{"compound": "H-terminated Si(100)-(2×1), one H per dimer atom", "system": "etch step (*Si)2(*SiH)GeF + HF(g) + H2O(g) → (*Si)(*SiH)GeF2 + *SiH + H2O(g) (HF breaking the Ge-Si back bond, with H2O as the proton's relay; Ge in place of the reacting Si atom), in-plane supercell area: 1.18 nm2", "method": "transition-state theory on rev-vdW-DF2//r2SCAN+rVV10", "remark": "r2SCAN+rVV10 missed its lab check on barriers", "log10 k_ads→TS (s⁻¹) at 25 °C, adsorbed state as reactant": -15.9, "log10 k_ads→TS (s⁻¹) at 250 °C, adsorbed state as reactant": -4.1, "log10 k_ads→TS (s⁻¹) at 600 °C, adsorbed state as reactant": 2.2}
{"compound": "CH₂CH₂OH on the (111) surface of rhodium precovered with 9.9 CO species per nm²", "system": "periodic surface cell of 1.01 square nanometres", "method": "RPBE//rev-vdW-DF2", "remark": "the same calculation in rev-vdW-DF2 missed its lab check on clean surfaces", "E_form (ref. CH₄(g), H₂O(g), H₂(g)) [eV]": 3.93, "change in adsorption energy relative to the clean surface (positive = weaker binding) [eV]": 1.30}
{"compound": "N_O in amorphous In-Ga oxide (In:Ga = 2:1)", "system": "O site, d(O–In) = 2.14, 2.16, 2.20, 2.38 Å in the pristine structure", "method": "DFT (r2SCAN)", "remark": "a learned potential made the glass; not checked against measurements, and a related check on crystals missed; a single hole may be bound too weakly; one site in one model", "(+1/0) CTL below the CBM [eV]": 0.33, "(0/−1) CTL below the CBM [eV]": 0.67, "(+1/0) CTL above the VBM [eV]": 1.11, "(0/−1) CTL above the VBM [eV]": 0.76}
{"compound": "amorphous HfO2 with 6.7 OH per nm²", "system": "full inhibitor layer of pyrrole (bound by pyrrole + OH* → C4H4N* + H2O), 1.19 nm² cell, 3.3 molecules per nm²", "method": "r2SCAN+rVV10", "remark": "one patch of a glass that a learned potential made; the full layer is unfavourable at 200 °C and 100 Pa", "mean C-Hf bond length to the surface [angstrom]": 2.54, "mean N-Hf bond length to the surface [angstrom]": 2.19, "mean charge of a molecule's largest adsorbed fragment from Bader analysis [e]": -0.67, "μ_cell(inhibited) − μ_cell(uninhibited), positive for the positive end outward [e Å]": -0.53}